First-principles data

A sheet of CuO2Sn (space group P4mm, tetragonal) (1 monolayer) was studied in PBE+D3 (remark: doubtful), where its electron work function equals 5.03 eV.
Within PBE, the MnNb2(0001) surface (space group P-3m1, trigonal) (11.4 Å slab) (remark: doubtful) is found to have an electron work function of 3.44 eV.
Within PBE, the (110) surface of WMoGe2Si2 (space group P4mm) (4.6 Å film) is found to have an electron work function of 4.54 eV.
The (111) surface of IrAl3 (space group Pm-3m) (6.7 Å film) was studied in r2SCAN, where its electron work function equals 4.53 eV.
the B20 NiSi(001) surface (space group P213, cubic) (13.4 Å slab) was studied in r²SCAN+rVV10, where its electron work function equals 4.80 eV. Experimentally, NiSi (Pnma) has a work function of 4.84 eV (approximate value).
Within PBEsol, the AlAu2Sn(11-20) surface (space group P-6m2, hexagonal) (8.2 Å slab) is found to have an electron work function of 4.41 eV.
the Al5Cu3Rh2(010) surface (space group Cm, monoclinic) (4.1 Å slab) was studied in r2SCAN, where its electron work function equals 4.50 eV.
the CsCl-type CoFe(110) surface (15.8 Å slab) was studied in LDA, where its electron work function equals 4.96 eV.
Within PBEsol, the (001) surface of CoPdSi2 (space group P21) (4.6 Å film) is found to have an electron work function of 4.79 eV.
The (001) face of osbornite (NTi) (12.8 Å slab) was studied in PBE, where its electron work function equals 2.91 eV. Experiment gives NTi (Fm-3m) a work function of 4.6 eV.
Within r2SCAN, F_O in a sheet of CdH2O2 (on 1 of 14 sublattice sites) (remark: doubtful) is found to have an electron work function of 1.91 eV.
the Fe2O3Sr(100) surface (space group Cmmm, orthorhombic) (3.8 Å slab) was studied in revPBE, where its electron work function equals 2.78 eV.